Computed values

aminated (001) surface of monoclinic HfO2 with bridging NH2 and OH densities of 3.8 and 3.8 nm⁻², respectively, reaction Hf(NMe2)4 → HfC8H24N4(H)* (in which the surface's O-H bond parts, with what it took from the surface in brackets; Hf(NMe2)4 = tetrakis(dimethylamido)hafnium), 1.06 nm² surface unit cell / optB88-vdW//r²SCAN+rVV10 (remark: r2SCAN+rVV10 missed its lab check on barriers; crowded by its periodic images; the slab has a lower form) / reaction barrier from the adsorbed state 0.26 eV / TS energy relative to separated reactants -1.11 eV
amorphous SiO2 with a methylated surface, used as a model of SiOCH, having 2.8 Si-CH3 and 1.4 OH per square nanometer, reaction C4H11O3Si* + H2 → Si(nBu)(OH)3 + H* at a full inhibitor layer of butyltrihydroxysilane (bound by Si(nBu)(OH)3 → SiC4H11O3* + H*; 2.8 per nm²), 1.45 nm² surface unit cell / optB88-vdW//r²SCAN+rVV10 (remark: r2SCAN+rVV10 missed its lab check on layers' densities and losses; one patch of a glass that a learned potential made; the slab may have a lower form) / reaction barrier from the adsorbed state 2.67 eV / TS energy relative to separated reactants 2.54 eV / final-state energy with products adsorbed, relative to reactants at infinite separation 1.45 eV / overall energy change of reaction from isolated reactants to isolated products 2.54 eV / desorption energy of the gaseous by-product 1.09 eV
pristine TiN(100), reaction Ru(cymene)(chd) → Ru(cymene)* + chd* (Ru(cymene)(chd) = (1,3-cyclohexadiene)(p-cymene)ruthenium) at a full inhibitor layer of aniline (bound by aniline → C6H6N* + ½ H2; 4.5 per nm²), less one molecule per cell,, 1.78 nm² surface unit cell / optB88-vdW//r²SCAN+rVV10 (remark: not checked against measurements; a structure isn't fully relaxed; from a constrained structure, not a true saddle; its electronic state is in doubt; the inhibitors move aside, over an unknown barrier) / reaction barrier from the adsorbed state 5.66 eV
amorphous Si3N4 with 4.3 NH2 and 4.3 NH per nm², carrying the product of N-H* + Ru(acac)3 → N-Ru(acac)2* + Hacac, reaction Ru(acac)2* + H2 → RuH(acac)* + Hacac, 2.33 nm² surface unit cell / HSE06-D3(BJ)//r²SCAN+rVV10 (remark: not checked against measurements; a higher saddle may lie on the way; an approximate top, which may be no true saddle; its edge-sharing tetrahedra may be unusually reactive; one patch of a glass that a learned potential made; the slab has a lower form) / reaction barrier from the adsorbed state 1.19 eV / TS energy relative to separated reactants 1.08 eV
bare Ir(111) surface, reaction HfCp(NMe2)3 → Hf(NMe2)3* + C5H5* (HfCp(NMe2)3 = (cyclopentadienyl)tris(dimethylamido)hafnium), 1.02 nm² surface unit cell / r²SCAN+rVV10 (remark: this method missed its lab check on barriers; crowded by its periodic images; the adsorbed molecule has a nearly broken bond) / reaction barrier from the adsorbed state 1.95 eV
bare W(110) surface, reaction [C6H6N]* + WF6 → F* + [C6H6N]WF5* at a full inhibitor layer of aniline (bound by aniline → C6H6N* + ½ H2; 2.7 per nm²), 1.48 nm² surface unit cell / rev-vdW-DF2//r²SCAN+rVV10 (remark: not checked against measurements; from a constrained structure, not a true saddle; the adsorbed precursor is ionized, so this holds only at about one per cell) / reaction barrier from the adsorbed state 1.25 eV
bare Ru(0001) surface, reaction Hf(OtBu)4 → C16H35HfO4* + H* (by C-H scission; Hf(OtBu)4 = tetrakis(tert-butoxo)hafnium) at a full inhibitor layer of (dimethylamino)trimethylsilane (bound by SiMe3(NMe2) → SiC5H14N* + ½ H2; 1.9 per nm²), 1.57 nm² surface unit cell / rev-vdW-DF2//r²SCAN+rVV10 (remark: not checked against measurements; an unconfirmed saddle; the inhibitors move aside, over an unknown barrier) / reaction barrier from the adsorbed state 1.40 eV
clean p(2×2)-reconstructed Ge(100) surface with asymmetric dimers, reaction PH2(tBu) → PH(tBu)* + H* (PH2(tBu) = (tert-butyl)phosphine), 1.28 nm² surface unit cell / HSE06-D3(BJ)//r²SCAN+rVV10 (remark: r2SCAN+rVV10 missed its lab check on barriers; a lower path may exist) / reaction barrier from the adsorbed state 1.01 eV / TS energy relative to separated reactants -0.69 eV
(110)-oriented Mo with a (2×1) superstructure of O in threefold hollows (one O per two surface Mo atoms), reaction Ru(EtCp)2 → C14H17Ru* + H* (by C-H scission, with the H going to the surface's O; Ru(EtCp)2 = bis(ethylcyclopentadienyl)ruthenium), 1.12 nm² surface unit cell / optB88-vdW//r²SCAN+rVV10 (remark: r2SCAN+rVV10 missed its lab check on barriers; crowded by its periodic images) / reaction barrier from the adsorbed state 0.61 eV / TS energy relative to separated reactants -0.56 eV
(2×1)-reconstructed Si(100) with each dimer capped by one NH2 and one H (NH2 groups all on the same side of the row), reaction N-H* + RuO4 → N-RuO3(OH)*, 1.18 nm² surface unit cell / HSE06-D3(BJ)//r²SCAN+rVV10 (remark: r2SCAN+rVV10 missed its lab check on barriers; a lower, reacted state exists; an electron probably moves on adsorption; its electronic state is in doubt) / reaction barrier from the adsorbed state 0.95 eV
bare noncrystalline Al2O3, reaction Ru(tmm)(CO)3 → RuC7H6O3* (in which its C bonds to the surface's O; Ru(tmm)(CO)3 = tricarbonyl(trimethylenemethane)ruthenium), 1.11 nm² surface unit cell / optB88-vdW//r²SCAN+rVV10 (remark: r2SCAN+rVV10 missed its lab check on barriers; one patch of a glass that a learned potential made; the adsorbed molecule has a nearly broken bond) / reaction barrier from the adsorbed state 0.74 eV
bare Cu(111), reaction C7H5O2* → C7H5O* + O* at a full inhibitor layer of benzoic acid (bound by PhCOOH → C7H5O2* + ½ H2; 5.4 per nm²), 1.48 nm² cell / rev-vdW-DF2//r²SCAN+rVV10 (remark: r2SCAN+rVV10 missed its lab check on layers' densities and losses; other bonds change too) / activation energy (E_act) 2.35 eV
wurtzite-type CoO(0001) surface with a bridging OH coverage of 5.7 nm⁻² (model of the native oxide of Co), reaction Ru(cymene)(chd) → Ru(cymene)* + chd (Ru(cymene)(chd) = (1,3-cyclohexadiene)(p-cymene)ruthenium), 1.40 nm² surface unit cell / r²SCAN+rVV10 (remark: this method missed its lab check on barriers; a higher saddle may lie on the way; a lower path may exist; the saddle covers only part of the step) / reaction barrier from the adsorbed state 1.88 eV / TS energy relative to separated reactants 0.62 eV
amorphous Ta2O5 with 4.7 OH per nm² plus the O-MoO2Br* groups left by O-H* + MoO2Br2 → O-MoO2Br* + HBr, reaction MoO2Br* + H2 → MoHOBr(OH)*, 1.27 nm² surface unit cell / r²SCAN+rVV10 (remark: not checked against measurements; one patch of a glass that a learned potential made; the precursor's own reaction is doubtful; the reference surface relaxed to a lower form; the slab has a lower form) / reaction barrier from the adsorbed state 1.60 eV / TS energy relative to separated reactants 1.50 eV / final-state energy with products adsorbed, relative to reactants at infinite separation 0.50 eV